DFT results

Task: estimate the HSEsol result for Ga1 In2 Mg3 [Cmmm, no. 65].
Answer: density of states within about 0.4 eV of the Fermi level 0.327 states/eV per atom

Task: estimate the LDA result for substitutional Sb on the Ge site (Sb_Ge) in Ge3 Ti5 [P-31m, no. 162] (1 in every 18 substituted).
Answer: density of states within about 0.4 eV of the Fermi level 0.798 states/eV per atom

Task: estimate the HISS result for a neutral Pt vacancy (V_Pt) in Au1 Ga2 Pt1 [P-3m1, no. 164] (simulation box of 36 atoms).
Answer: density of states within about 0.4 eV of the Fermi level 0.307 states/eV per atom

Q: What does HSE give for substitutional Li on the Al site (Li_Al) in B8 aluminium phosphide (1 in every 18 substituted)?
A: The density of states within about 0.4 eV of the Fermi level is 0.228 states/eV per atom.

Q: What does r²SCAN give for Pd4 Pt1 Rh1 [C2/m, no. 12]?
A: The density of states within about 0.4 eV of the Fermi level is 1.746 states/eV per atom.

Task: estimate the HISS result for Nb2 Pd1 [P4/nmm, no. 129].
Answer: density of states within about 0.4 eV of the Fermi level 0.613 states/eV per atom

Task: estimate the WC result for substitutional Sn on the Al site (Sn_Al) (site 1 of 3) in ordered Mg0.5Zn1.5LaAl2 [C222, no. 21] (1 in every 12 substituted).
Answer: density of states within about 0.4 eV of the Fermi level 0.336 states/eV per atom

Q: What does HSE06+D3(BJ) give for substitutional vanadium on the Sn site (site 1 of 4) in ordered SnS0.75Se0.25Te [P3m1, no. 156] (1 in every 12 substituted)?
A: The density of states within about 0.4 eV of the Fermi level is 0.205 states/eV per atom.

Q: What does r²SCAN give for Pt2PdTe6 [P-31m]?
A: The density of states within about 0.4 eV of the Fermi level is 0.364 states/eV per atom.

Task: estimate the SCAN+rVV10 result for Ca1 O4 Ti2 [Cmcm, no. 63].
Answer: density of states within about 0.4 eV of the Fermi level 0.408 states/eV per atom

Task: estimate the GGA-PBEsol result for substitutional Ga on the Pb site (Ga_Pb) in Mg1 O6 Pb2 Ru1 [C2/m, no. 12] (1 in every 6 substituted).
Answer: density of states within about 0.4 eV of the Fermi level 0.371 states/eV per atom, spin polarisation near the Fermi level 0.19 %, net spin moment of the cell 5.068 μB and largest spin moment on one atom 1.278 μB

Q: What does HSE give for As1 Ga4 N2 P1 [Cm, no. 8]?
A: The density of states within about 0.4 eV of the Fermi level is 0.064 states/eV per atom.

Q: What does r²SCAN+rVV10 give for substitutional Ni on the Pt site (Ni_Pt) in Ge1 Pt2 Y1 [P6_3/mmc, no. 194] (1 in every 16 substituted)?
A: The density of states within about 0.4 eV of the Fermi level is 0.373 states/eV per atom.

Q: What does BEEF-vdW give for Al2 Co1 [P4/mmm, no. 123]?
A: The density of states within about 0.4 eV of the Fermi level is 0.450 states/eV per atom.

Task: estimate the BEEF-vdW result for substitutional La on the Hf site (La_Hf) in Hf2 Se4 Te2 Ti1 [C2/m, no. 12] (1 in every 6 substituted).
Answer: density of states within about 0.4 eV of the Fermi level 0.311 states/eV per atom

Q: What does mBEEF give for B4 C3 Fe4 Y3 [I4/mmm, no. 139]?
A: The density of states within about 0.4 eV of the Fermi level is 0.438 states/eV per atom, the spin polarisation near the Fermi level is -43.76 % and the largest spin moment on one atom is 1.997 μB.

Task: estimate the WC result for Hf3Si2 [P4/mbm].
Answer: density of states within about 0.4 eV of the Fermi level 0.641 states/eV per atom

Task: estimate the r²SCAN+D3(BJ) result for a neutral Te vacancy (V_Te) (site 4 of 4) in Hf2 Nb1 Se2 Te4 [P3m1, no. 156] (simulation box of 36 atoms).
Answer: density of states within about 0.4 eV of the Fermi level 0.418 states/eV per atom

Q: What does r²SCAN give for substitutional Co on the Pd site (Co_Pd) (next to 3 Ag, 6 Pd and 5 Sc) in Ag1 Pd4 Sc3 [R-3m, no. 166] (1 in every 16 substituted)?
A: The density of states within about 0.4 eV of the Fermi level is 0.585 states/eV per atom.

Q: What does HSE give for MnIn2SnO6 [R-3] (remark: not the ground state)?
A: The density of states within about 0.4 eV of the Fermi level is 0.002 states/eV per atom and the largest spin moment on one atom is 4.460 μB.

Q: What does MN15-L give for substitutional Re on the Al site (Re_Al) in Ta2AlC MAX phase (1 in every 8 substituted)?
A: The density of states within about 0.4 eV of the Fermi level is 0.364 states/eV per atom.

Q: What does LDA give for YIn6 [P4/nbm]?
A: The density of states within about 0.4 eV of the Fermi level is 0.295 states/eV per atom.

Task: estimate the vdW-DF-C09 result for ScIr6Si4 [P-6m2].
Answer: density of states within about 0.4 eV of the Fermi level 0.354 states/eV per atom

Q: What does HSE give for Ni substituting for Al in ZrPt3Al2 [P63/mmc] (1 in 12)?
A: The density of states within about 0.4 eV of the Fermi level is 0.293 states/eV per atom.

Task: estimate the TM result for a neutral Hf vacancy (V_Hf) (site 1 of 2) in ordered Hf0.75Zr0.25Co [R-3m, no. 166] (simulation box of 32 atoms).
Answer: density of states within about 0.4 eV of the Fermi level 0.528 states/eV per atom, spin polarisation near the Fermi level 54.26 %, net spin moment of the cell 12.98 μB and largest spin moment on one atom 1.205 μB

Task: estimate the r²SCAN result for a neutral Ge-on-Rh antisite defect (Ge_Rh) in Ge1 Rh1 Y1 [Pnma, no. 62] (simulation box of 24 atoms).
Answer: density of states within about 0.4 eV of the Fermi level 0.508 states/eV per atom

Q: What does r²SCAN give for a neutral Si vacancy (V_Si) (10-fold site) in ordered Zr0.5Ti0.5Ge0.5Si1.5 [C222_1, no. 20] (simulation box of 36 atoms)?
A: The density of states within about 0.4 eV of the Fermi level is 0.399 states/eV per atom.

Q: What does r²SCAN give for substitutional Hf on the W site (Hf_W) (site 1 of 2) in Ir3 Ru3 W2 [P-6m2, no. 187] (1 in every 6 substituted)?
A: The density of states within about 0.4 eV of the Fermi level is 0.673 states/eV per atom.

Task: estimate the SOGGA result for As1 B3 N2 [P3m1, no. 156].
Answer: density of states within about 0.4 eV of the Fermi level 0.089 states/eV per atom

Q: What does r²SCAN+SOC give for RhAg2Zn3 [P4/mmm]?
A: The density of states within about 0.4 eV of the Fermi level is 0.247 states/eV per atom.

Task: estimate the MS-PBEl result for Cu2 Pt1 [I4_1/amd, no. 141].
Answer: density of states within about 0.4 eV of the Fermi level 0.532 states/eV per atom

Task: estimate the HSE result for Nb substituting for Sc (8-fold site) in Sc5Ge3 [P63/mcm] (10% Nb).
Answer: density of states within about 0.4 eV of the Fermi level 0.426 states/eV per atom